Computed values

ωB97M-V//r²SCAN+rVV10 gives the reaction SiHSiH3(g) + H* → SiH2(SiH3)* (insertion in a surface bond) at a surface Ge atom next to Ge on H-covered Si(001)-2×1 (2.36 nm² cell) (remark: not checked against measurements; a structure isn't fully relaxed) a reaction energy (from the separated reactants to the product) of -2.93 eV.
RPBE//rev-vdW-DF2 gives the reaction CCCC* → 2 C2* on Si-terminated NbSi2(10-12) (remark: not checked against measurements) a reaction energy (each species adsorbed separately) of 0.90 eV.
RPBE//rev-vdW-DF2 gives SiCl* dissociation to Cl* and Si* on the Mo(321) surface (remark: not checked against measurements) a reaction energy (each species adsorbed separately) of -1.26 eV.
optB88-vdW//rev-vdW-DF2 predicts that the carbon-depositing step CCCC* → CCC* + C* on silicon-terminated NiSi2(111) (remark: not checked against measurements; the surface itself rearranges) has a reaction energy (each species adsorbed separately) of 1.10 eV.
r²SCAN+rVV10 predicts that the reaction [C2H5O]* + MoCl5 → Cl* + [C2H5O]MoCl4 at a full inhibitor layer of ethanol (bound by EtOH + OH* → C2H5O* + H2O; 3.4 per nm²), less one molecule per cell, on amorphous MoO3 with 4.1 OH per nm² (a model of molybdenum's native oxide) (1.46 nm² cell) (remark: not checked against measurements; in the adsorbed product the ligand only bridges to the surface; one patch of a glass that a learned potential made) has a reaction energy (from the separated reactants to the adsorbed products) of -1.28 eV.
RPBE//rev-vdW-DF2 gives the elementary step SiClN(CH3)2* + * → N(CH3)2* + SiCl* on Si-terminated CoSi2(111) (remark: not checked against measurements) a reaction energy (each species adsorbed separately) of -0.06 eV.
r²SCAN+rVV10//rev-vdW-DF2 predicts that the reaction RuH(PF3)2* → RuH(PF3)* + PF3* on Ru/Si-terminated CsCl-type RuSi(110) (remark: this method puts whole depositions too far uphill) has a reaction energy (each species adsorbed separately) of 0.11 eV.
optB88-vdW//rev-vdW-DF2 predicts that H2O2* dissociation to 2 OH* on Ni(111) (remark: not checked against measurements) has a reaction energy (each species adsorbed separately) of -3.63 eV.
r²SCAN+rVV10//rev-vdW-DF2 gives the dissociation of adsorbed WO(OH) into adsorbed WO2 and H on W(110) (remark: this method puts whole depositions too far uphill) a reaction energy (each species adsorbed separately) of -0.81 eV.
rev-vdW-DF2//r²SCAN+rVV10 gives the reaction aniline → C6H6N* + H* (by C-H scission) on bare (110) face of copper (1.08 nm² surface unit cell) (remark: not checked against measurements) a reaction energy (from the separated reactants to the adsorbed products) of -0.59 eV.
rev-vdW-DF2 gives the SiHF3* → SiHF2* + F* step on the Si-terminated PtSi(011) slab (axes b < a < c) (remark: not checked against measurements) a reaction energy (each species adsorbed separately) of -0.96 eV.
rev-vdW-DF2 predicts that the dissociation of adsorbed CH2CH into adsorbed C2H2 and H on Pt(111) (remark: not checked against measurements) has a reaction energy (each species adsorbed separately) of -0.02 eV.
optB88-vdW//rev-vdW-DF2 predicts that CH3CHCH* dissociation to CH2CHCH* + H* on the CoAl(110) surface exposing both Al and Co (remark: not checked against measurements) has a reaction energy (each species adsorbed separately) of 0.01 eV.
rev-vdW-DF2//r²SCAN+rVV10 gives the reaction O-H* + Hf(NMe2)4 → O-Hf(NMe2)3* + HNMe2 (Hf(NMe2)4 = tetrakis(dimethylamido)hafnium) at a full inhibitor layer of trimethoxy(propyl)silane (bound by Si(nPr)(OMe)3 + H* → SiC5H13O2* + CH4O; 2.8 per nm²) on amorphous SiO2 with 4.1 OH/nm² (1.45 nm² surface unit cell) (remark: not checked against measurements; one patch of a glass that a learned potential made; the slab has a lower form) a reaction energy (from the separated reactants to the separated products) of 0.82 eV.
r²SCAN+rVV10//rev-vdW-DF2 predicts that dissociation of adsorbed CH3CHCHC(CH3)O into CH3CCHC(CH3)O* and H* on Al-terminated θ-CuAl2(001) (remark: not checked against measurements) has a reaction energy (each species adsorbed separately) of 0.45 eV.
HSE06-D3(BJ)//r²SCAN+rVV10 gives the etch step *Al + *OH + HF(g) + H2O(g) → *Al-F + H2O(g) + H2O(g) (HF turning OH into H2O, with H2O as the proton's relay) on AlN(0001) (top-layer Al sites: 75% Al-OH, 25% Al-H2O) (1.00 nm² supercell) (remark: not checked against measurements; other bonds change too; the polar slab has an unscreened field; the surface is metastable, as it has a lower form) a reaction energy (from the separated reactants to the separated products) of -0.37 eV, a reaction energy (from the separated reactants to the adsorbed products, before desorption) of -1.57 eV and a desorption energy of both gaseous products of 1.20 eV.